According to r2SCAN+D4, Hf4Bi3Te (Pmmn) has a K0 of 42 GPa.
At the PBEsol level, IrB2 (iridium diboride) (Pmmn) shows a K0 of 296 GPa.